Comparing methods with experiment: density

BaAl4 (I4/mmm)
- calculated, DFT-PBEsol: 3.55 g/cm³
- calculated, DFT-r2SCAN: 3.45 g/cm³
- calculated, DFT (LDA): 3.635 g/cm³
- calculated, r2SCAN+rVV10: 3.48 g/cm³
- calculated, DFT-PBE: 3.428 g/cm³
- expt.: 3.54 g/cm³ (X-ray density)

GdH3 (P-3c1)
- calculated, DFT-r2SCAN: 6.66 g/cm³
- expt.: 6.57 g/cm³

PdPS (Pbcn)
- calculated, r2SCAN+rVV10: 5.18 g/cm³
- calculated, HSE06+D3: 5.44 g/cm³
- calculated, DFT-r2SCAN: 5.01 g/cm³
- calculated, optB86b-vdW: 5.15 g/cm³
- expt.: 5.23 g/cm³ (PdPS type, 298 K, X-ray density)
- expt.: 5.13 g/cm³ (single crystal, directly measured)

chkalovite (Na2BeSi2O6)
- calculated, DFT-r2SCAN: 2.71 g/cm³
- expt.: 2.7 g/cm³ (chkalovite, calculated from lattice constants, X-ray cell)